Compound	Space group	Case	Functional	Remark	Result
Zr6PS9Te2	-	nanosheet, middle pair	r2SCAN+SOC	doubtful: it includes the strain energy of another functional's geometry	interaction energy of the pair (negative for attraction) -0.649 eV
CaIrNiP2	I-4m2	-	DFT-PBEsol	-	lowest optical phonon at the zone centre (negative if imaginary) 95.81 cm⁻¹
Sc2NiGa	P4/mmm, no. 123	-	PET-OMat-S (machine-learned potential)	-	volume 17.4 Å³ per atom
BaCu2Sb2Se6(010) surface	P-1, no. 2	6.8 Å film	DFT-PBEsol	-	surface energy 0.10 J/m²